We ran Boltzmann equation in PBEsol on Ba3Ta4O12 (Im-3m) (temperature: 300) and found that its average fractional linewidth Γ/ω at T = 300 K from the phonon BTE with PBEsol force constants is 1.22 % and its coherence fraction κ_C/κ_L at 300 K (PBEsol, BTE) is 5.41 %.
When spinel nickel orthogermanate (temperature: 300) is calculated with Boltzmann equation in PBEsol, the average fractional linewidth Γ/ω at T = 300 K from the phonon BTE with PBEsol force constants is 0.97 % and the coherence fraction κ_C/κ_L at 300 K (PBEsol, BTE) is 2.35 %.
When grattarolaite (Fe3O7P) (temperature: 300) is calculated with Boltzmann equation in PBEsol, the average fractional linewidth Γ/ω at T = 300 K from the phonon BTE with PBEsol force constants is 3.49 % and the coherence fraction κ_C/κ_L at 300 K (PBEsol, BTE) is 11.36 %.